Simulation summary

According to r2SCAN, orthorhombic Fe₂Ga₃Mn₃Ni₃Ru [Imm2] has a mean bond length at the Fe site for 8-fold coordination of 2.479 Å.
According to rSCAN, zinc-blende magnesium selenide [F4̄3m] has a calculated electronic band gap of 3.3 eV. Experimentally, it has a band gap of 4.05 eV (zinc blende, 300 K).
At the GLLB-SC level, CaP3 [C2/m] shows a calculated lowest direct bandgap of 1.432 eV.
According to PBEsol+SOC, Zr2VIn3 [R-3m] has a magnetic moment per atom of 0.2 μB/atom.